NiAs-type IrSn by GGA-PBEsol -> density of states N(E) averaged over approximately EF ± 0.2 eV 0.397 states/eV per atom, Fermi-surface average of vF 7.706 10⁵ m/s
Nb4Co (space group No. 87) by DFT-LDA -> density of states N(E) averaged over approximately EF ± 0.2 eV 0.962 states/eV per atom
Zr2Nb2CN3 (space group Cmmm) by PBEsol+SOC -> density of states N(E) averaged over approximately EF ± 0.2 eV 0.349 states/eV per atom
WMo2Mn (space group F-43m) by AM05 -> density of states N(E) averaged over approximately EF ± 0.2 eV 0.962 states/eV per atom, Fermi-surface average of vF 3.209 10⁵ m/s
Hf2GaBi3 (space group P-4m2), -4.5% biaxial strain in the (001) plane, other dimensions held by GGA-PBEsol -> density of states N(E) averaged over approximately EF ± 0.2 eV 0.371 states/eV per atom, E_strain 70.42 meV/atom, average in-plane stress (tensile positive) -12.11 GPa
CuZr2As3 (space group P-4m2) by r2SCAN+SOC -> density of states N(E) averaged over approximately EF ± 0.2 eV 0.340 states/eV per atom
WPd3 (space group I4/mmm), at 5 GPa by GGA-PBEsol -> density of states N(E) averaged over approximately EF ± 0.2 eV 0.639 states/eV per atom, Fermi-surface average of vF 4.010 10⁵ m/s
Ag2Ru5 (space group I4/mmm) by GGA-PBEsol -> density of states N(E) averaged over approximately EF ± 0.2 eV 1.029 states/eV per atom
InSn2 (space group No. 139) by HSE06 hybrid DFT -> density of states N(E) averaged over approximately EF ± 0.2 eV 0.519 states/eV per atom, Fermi-surface average of vF 11.17 10⁵ m/s
Hf2Mo2CN3 (space group No. 123) by GGA-PBEsol -> density of states N(E) averaged over approximately EF ± 0.2 eV 0.535 states/eV per atom, Voigt–Reuss–Hill shear modulus 156.3 GPa, Young's modulus E in the Hill approximation 401.7 GPa, second-order elastic constant C11 676.2 GPa, second-order elastic constant C12 173.7 GPa, second-order elastic constant C13 127.3 GPa
SrIr2As2 (space group No. 139) by DFT-LDA -> density of states N(E) averaged over approximately EF ± 0.2 eV 0.432 states/eV per atom
SrPd2GeP (space group I4mm) by r2SCAN+SOC -> density of states N(E) averaged over approximately EF ± 0.2 eV 0.420 states/eV per atom
Ni3Ge (space group No. 194), +2.4% axial strain along [1-100] at fixed cross-section by r2SCAN+rVV10 -> density of states N(E) averaged over approximately EF ± 0.2 eV 0.658 states/eV per atom, E_strain 6.351 meV/atom, uniaxial tensile stress (negative in compression) 7.525 GPa
Hf3Sb (space group No. 223) by AM05 -> density of states N(E) averaged over approximately EF ± 0.2 eV 1.147 states/eV per atom
WSiC2 (space group No. 31) by SG4 -> density of states N(E) averaged over approximately EF ± 0.2 eV 0.463 states/eV per atom
PtAg (space group No. 187) by GGA-PBEsol -> density of states N(E) averaged over approximately EF ± 0.2 eV 0.404 states/eV per atom, Fermi-surface average of vF 8.587 10⁵ m/s, isotropically averaged Drude plasma energy 7.010 eV, ωp (basal plane) 7.602 eV, c-axis Drude plasma frequency 5.643 eV, direction-averaged ρλ 8.562 10⁻¹⁶ Ω m²
MgPt2Ni (space group No. 65) by DFT-LDA -> density of states N(E) averaged over approximately EF ± 0.2 eV 1.021 states/eV per atom, Fermi-surface average of vF 3.463 10⁵ m/s, largest local spin magnetic moment μ_spin 0.000 μB
SrAgZnSi2 (space group No. 119) by WC -> density of states N(E) averaged over approximately EF ± 0.2 eV 0.234 states/eV per atom
Ti3O4 (space group No. 139) by r2SCAN meta-GGA -> density of states N(E) averaged over approximately EF ± 0.2 eV 0.302 states/eV per atom
BaHfP2 (space group No. 166) by r2SCAN meta-GGA -> density of states N(E) averaged over approximately EF ± 0.2 eV 0.129 states/eV per atom
ordered ScP0.25As0.75 (space group No. 65), +3% [010] uniaxial strain by r2SCAN+SOC -> density of states N(E) averaged over approximately EF ± 0.2 eV 0.102 states/eV per atom, E_strain 9.789 meV/atom, uniaxial tensile stress (negative in compression) 4.973 GPa
InSnSb (space group No. 156), +0.75% [0001] uniaxial strain by OFR2 -> density of states N(E) averaged over approximately EF ± 0.2 eV 0.389 states/eV per atom, Fermi-surface average of vF 8.836 10⁵ m/s, E_strain 0.963 meV/atom, uniaxial tensile stress (negative in compression) 0.261 GPa
Sr2GaAuN (space group No. 123) by HSE06 hybrid DFT -> density of states N(E) averaged over approximately EF ± 0.2 eV 0.404 states/eV per atom
HfNiSi2 (space group P4/nmm) by WC -> density of states N(E) averaged over approximately EF ± 0.2 eV 0.585 states/eV per atom